compound, system, theory, remark, IR intensity per cell from the dynamic dipole normal to the surface [km/mol]
α-cristobalite SiO2(101) slab bearing 4.9 single silanols (≡Si-OH) per square nanometer of surface, "band of the O-H stretch of OH bonded to Si (one mode per cell) at the reacting site before the step Y-O-H* + HfCl4 → Y-O-HfCl3* + HCl (earlier: YCp3 binds at O-H and loses Cp as CpH, then H2O replaces the grafted group's Cp with OH, releasing CpH (twice)), 1.6 nm² cell", r²SCAN+rVV10, "not checked against measurements; one OH had gained or lost an atom beforehand, which the equation doesn't show; noisy force constants", 8.1